Computed values

HgGaAlTe2Se2 in C2, #5 / vdW-DF-cx (remark: doubtful: it includes the strain energy of another functional's geometry) / enthalpy of mixing ΔH_mix from the I-4 end members HgGaAlTe4 and HgGaAlSe4: 8.596 meV atom⁻¹
L12 TiNi3 / MACE-MPA-0 (machine-learned potential) / Voigt–Reuss–Hill shear modulus: 96.73 GPa / polycrystalline Young's modulus (Hill): 250.1 GPa / single-crystal elastic constant C11: 303.5 GPa / single-crystal elastic constant C12: 150.4 GPa / single-crystal elastic constant C44: 113.1 GPa / νH: 0.293
FeAl2 in Fmmm, #69 / r2SCAN (remark: doubtful) / formation enthalpy: -0.20 eV per atom [experiment: FeAl2 (P-1): formation enthalpy = -81.59 kJ/mol, or -0.28187 eV/atom (298 K)]
NaAlAsH in P63mc, -2% uniaxial strain along [11-20] / PET-OMAD-S (machine-learned potential) / energy relative to the unstrained structure: 1.986 meV atom⁻¹ / σ_uniaxial (tensile > 0): -1.689 GPa
LaFClI in R3m, #160, +1.5% biaxial strain in the (0001) plane / PBEsol+D3 / average volume per atom: 26.4 Å^3/atom
Cs3RbLi2P2 in Pm, +1.5% uniaxial strain along [100] / PET-OMAD-S (machine-learned potential) / energy relative to the unstrained structure: 0.340 meV atom⁻¹ / σ_uniaxial (tensile > 0): 0.210 GPa
BaAuZnIn in R3m, #160 / PBEsol / lowest zone-centre optic mode frequency (negative when imaginary): 62.46 cm⁻¹
Ru5Si in P2/m, #10 / HSE06 / average volume per atom: 13.2 Å^3/atom
Bi4O4TeSe in Cmmm, #65 / LDA / enthalpy of mixing ΔH_mix from the I4/mmm end members Bi2O2Se and Bi2O2Te: 8.673 meV atom⁻¹
Hf3Co6Al2In in Immm, #71 / r2SCAN / average volume per atom: 14.0 Å^3/atom
Sc2AlIn in Fm-3m, #225 / HISS / single-crystal elastic constant C44: 80.83 GPa / νH: 0.309
Nb2Mn3Si in R-3m, #166 / r2SCAN / density of states N(E) averaged over approximately EF ± 0.2 eV: 0.799 states/eV per atom / spin polarization P close to the Fermi level: -2.21 % / max. atomic spin moment ms: 1.946 μ_B
Ni7Al in I4/mmm, #139, -1.5% biaxial strain in the (100) plane / r2SCAN (remark: without LO-TO splitting) / highest Γ-point phonon frequency: 352 cm⁻¹
ZrTiS6 in Pm, #6, +3.6% shear strain between [010] and [001] / rVV10 (remark: without LO-TO splitting) / highest Γ-point phonon frequency: 533 cm⁻¹
Ga4Te2SeS in R3m, #160 / rVV10 / Voigt–Reuss–Hill shear modulus: 16.77 GPa / polycrystalline Young's modulus (Hill): 42.31 GPa / single-crystal elastic constant C11: 76.22 GPa / single-crystal elastic constant C12: 21.18 GPa / single-crystal elastic constant C13: 14.09 GPa
CuNb2Sb3 in P-4m2, #115 / r2SCAN / density of states N(E) averaged over approximately EF ± 0.2 eV: 0.543 states/eV per atom